P63mc ZnS(10-10) [4H polytype] on Pc Ag2ZnSiS4(010)
functional: r2SCAN+rVV10
work of separation: 0.555 J/m²
shortest distance across: 2.34 Å
interface dipole: 0.0122 eV

YGa$_2$ (11$\bar{2}$0)/Cu (110) stack, coincidence cell 3
functional: r2SCAN+rVV10
work of separation: 2.78 J/m²
shortest distance across: 2.32 Å
contact potential: -0.0938 eV

FeNi$_3$ (100)/SrN$_2$O$_6$ (100) stack
functional: r2SCAN+rVV10
remark: this method failed a lab check: work of separation
work of separation: 2.67 J/m²

R-3m Bi(01-12) on P4/mmm NbIr(101), fit 4
functional: r2SCAN+rVV10
work of separation: 2.03 J/m²
shortest distance across: 2.82 Å
contact potential: -0.229 eV